We ran r2SCAN+U on Sn2MnSr2O8 (C2/m) and found that its electron effective mass at 30° from the normal to the ab plane is 5.1 m₀, its electron effective mass along the b axis is 13 m₀ and its effective electron mass at 10° to the [10−1] direction is 13 m₀. We ran r2SCAN+rVV10 on C2H5NaO6P2Zn (P21/c) and found that its electron effective mass along a direction 5° from [001] is 0.59 m₀, its electron effective mass along the b axis is 0.77 m₀ and its effective mass of electrons at an angle of 5° to the normal of the (100) plane is 0.82 m₀. We ran r2SCAN+U on ReCrLaO6 (P-31c) and found that its electron effective mass in the ab plane is 2.6 m₀ and its electron effective mass along c is 2.3 m₀. When HgLiAs (Fddd) is calculated with DFT (r2SCAN), the electron effective mass along the b axis is 0.18 m₀, the electron effective mass along c is 0.39 m₀ and the electron effective mass along the a axis is 0.62 m₀. We ran DFT (r2SCAN) on PuCrPbO6 (P-31c) and found that its electron effective mass in the ab plane is 9.2 m₀ and its electron effective mass along c is 24 m₀. We ran r2SCAN+U on NiZnMgF6 (P-31c) and found that its electron effective mass in the ab plane is 34 m₀. We ran r2SCAN+rVV10 on InBa2SbSe5 (Cmc21) and found that its electron effective mass along the a axis is 0.16 m₀, its electron effective mass along c is 0.28 m₀ and its electron effective mass along the b axis is 0.52 m₀. We ran DFT (r2SCAN) on barium indium oxide (C2/c) and found that its electron effective mass along a direction 23° from [001] is 0.24 m₀, its effective mass of electrons at an angle of 23° to the normal of the (100) plane is 0.28 m₀ and its electron effective mass along the b axis is 0.32 m₀.